Calculated properties

cubic diamond (C), Na interstitial defect, q = -1
functional: HSE06 hybrid DFT
remark: from a small supercell, whose images affect the defect strongly
Na self-force constant along the softest principal axis: 32.8 eV/Å²
intermediate principal on-site spring constant k_mid of sodium: 39.0 eV/Å²
largest eigenvalue of the on-site force-constant matrix of Na: 79.7 eV/Å²